Compound	Symmetry	Functional	Result	experimental value
Os2BeSi	Fm-3m	DFT (r2SCAN)	formation energy -0.3 eV per atom	-
CaAlSi	#194	DFT (r2SCAN)	ρ 2.35 g/cm3; E$_{compound}$ − E$_{competing}$ phases 18 meV/atom; cohesive energy per atom 3.87 eV per atom; DOS(E$_F$) 0.34 per eV per atom	-
CaNi$_2$	#191	DFT (r2SCAN)	net magnetic moment μ 0.0 μB per atom	-
Tl2HgSnTe4	I-42m	r2SCAN+rVV10	static dielectric constant κ 32	-
Cu$_4$HgTe$_4$	#71	r2SCAN+rVV10	ρ 7.56 g/cm3; E$_{compound}$ − E$_{competing}$ phases 48 meV/atom; cohesive energy per atom 3.07 eV per atom; DOS(E$_F$) 0.32 per eV per atom	-
B8 BaO	-	DFT (r2SCAN)	ρ 6.20 g/cm3; cohesive energy per atom 5.18 eV per atom	BaO (Fm-3m): cohesive energy 5.09 eV per atom; BaO (halite type, Fm-3m): density 6.02 g/cm³
SrBiI	#139	r2SCAN+rVV10	lowest plasma energy ħω_p over all polarisations 0.32 eV; fraction of incident solar radiation absorbed by a flat surface 42 %; quasi-static Q$_{LSPR}$ (−ε$_1$/ε$_2$) at 633 nm 0.64; reflectivity at 633 nm 68 %	-
Ca$_2$ZnGa$_2$Si	#187	PBEsol with the coupling to phonons	γ 5.76 mJ/(mol K²)	-
BaBeAlI$_7$	#1	r2SCAN+rVV10	formation energy -1.1 eV per atom	-
PbBi$_2$Ta$_2$O$_9$	#139	DFT (r2SCAN)	ion-clamped dielectric constant (r²SCAN) 6.02	-
Sr$_2$CaH$_6$	#164	r2SCAN+rVV10	average volume per atom 15 Å3/atom	-
Pr2Ta2O7Cl2	C2/m	DFT (r2SCAN)	average volume per atom 15 Å3/atom	-